{"compound": "CdS", "space_group": "P4₂/mnm", "experiment": "CdS (phase not stated): band gap = 2.4 eV (bulk macrocrystals)", "method": "HSE06 hybrid DFT", "calculated band gap [eV]": 2.32}
{"compound": "As₂Be₂Ra", "space_group": "I4/mmm", "method": "DFT (PBEsol)", "highest zone-centre vibration of the computed cell [cm⁻¹]": 507.0}
{"compound": "AsCdSe₃", "space_group": "R-3", "system": "in the CdPSe₃ lattice", "method": "rVV10", "lowest optical phonon at the zone centre (negative if imaginary) [cm⁻¹]": 33.59}
{"compound": "InLuO₃", "space_group": "P2₁/m", "method": "r2SCAN meta-GGA", "volume [Å³/atom]": 15.1}
{"compound": "As₂LiO₆Ru", "space_group": "R3", "method": "r2SCAN meta-GGA", "remark": "not the ground state; doubtful", "lowest optical phonon at the zone centre (negative if imaginary) [cm⁻¹]": 39.46}
{"compound": "AgCuZn", "space_group": "P3m1", "method": "DFT (PBEsol)", "remark": "without LO-TO splitting", "highest zone-center phonon frequency [cm-1]": 214}
{"compound": "GaMnO₈P₂", "space_group": "C2", "system": "in the AlGaP₂O₈ lattice", "method": "DFT (PBEsol)", "remark": "without LO-TO splitting", "highest zone-center phonon frequency [cm-1]": 1125}
{"compound": "Sr4SbTe2Cl", "space_group": "I4/mmm", "method": "TM", "hole mass (harmonic mean over directions) [m_e]": 0.441}
{"compound": "Al₂GaInN₄", "space_group": "R3m", "system": "-1.2% (0001) biaxial strain", "method": "PET-OMAD-S (machine-learned potential)", "energy relative to the unstrained cell [meV/atom]": 4.073, "mean in-plane stress, positive in tension [GPa]": -4.651}
{"compound": "AlGa3As2Sb2", "space_group": "C2", "method": "DFT (PBEsol)", "Vickers hardness (empirical estimate) [GPa]": 5.393, "longitudinal speed of sound in a polycrystal [km/s]": 4.592, "transverse speed of sound in a polycrystal [km/s]": 2.642, "elastic Debye temperature [K]": 296.6}
{"compound": "MgPd₅Se", "space_group": "P4/mmm", "method": "DFT (PBEsol)", "bulk modulus [GPa]": 152}
{"compound": "ClF₂Li₃", "space_group": "P-3m1", "method": "HSE06+BSE", "refractive index at 589 nm with excitons": 1.686}
{"compound": "AgPdY₂", "space_group": "P4/mmm", "method": "PBEsol+DMFT", "largest lasting moment of a d shell in the paramagnet [μB]": 0.010, "largest instantaneous moment of a d shell [μB]": 0.747, "mass enhancement of the quasiparticles": 1.004}
{"compound": "Mg₅S₃SeTe", "space_group": "R3m", "method": "r2SCAN meta-GGA", "formation energy [eV/atom]": -1.46}
{"compound": "AlBN₂", "space_group": "Pm", "system": "+2% uniaxial strain parallel to [100]", "method": "r2SCAN+rVV10", "longest distance from N to its first shell of neighbours [Å]": 1.608, "mean transverse strain [%]": -0.127}
{"compound": "Br₂CdCl₂K₂", "space_group": "C2/m", "method": "HSE06 hybrid DFT", "remark": "doubtful: the cell and its end members may not have kept one structure", "energy of mixing from K2CdBr4 and K2CdCl4 in the C2/m structure [meV/atom]": 0.811}
{"compound": "Na₂S₅", "space_group": "C2/m", "method": "r2SCAN meta-GGA", "remark": "doubtful: two programs disagree under PBEsol", "mean electron effective mass [m_e]": 0.83}
{"compound": "ordered LiCl₀.₅I₀.₅", "space_group": "I-42d", "system": "(001) biaxial strain, ε∥ = +3%, ε⊥ = 0", "method": "DFT (PBEsol)", "remark": "without LO-TO splitting", "highest zone-center phonon frequency [cm-1]": 355}
{"compound": "Ba4SrTe5", "space_group": "R-3m", "system": "+3.6% uniaxial strain along [0001]", "method": "HSE06 hybrid DFT", "lowest optical phonon at the zone centre (negative if imaginary) [cm⁻¹]": 32.87}
{"compound": "SnTe", "space_group": "R-3m", "system": "(0001) biaxial strain, ε∥ = +1.5%, ε⊥ = 0", "method": "optB88-vdW", "remark": "doubtful: differences from other cells or methods may come from unequal k-meshes, smearings or other settings; without LO-TO splitting", "highest zone-center phonon frequency [cm-1]": 156}
{"compound": "AlBGa₄N₆", "space_group": "R3", "system": "uniaxial [0001] strain of +2%, laterally clamped", "method": "DFT (PBEsol)", "static dielectric constant": 10.7}
{"compound": "AlAsInP", "space_group": "P222₁", "method": "HSE06 hybrid DFT", "calculated smallest direct gap [eV]": 1.921}
{"compound": "LaNi₄Y₃", "space_group": "Cm", "method": "MACE-MPA-0 (machine-learned potential)", "transverse speed of sound in a polycrystal [km/s]": 1.887, "elastic Debye temperature [K]": 229.4}
{"compound": "half-Heusler GaPtTa", "method": "PET-OMAD-S (machine-learned potential)", "volume [Å³/atom]": 18.0}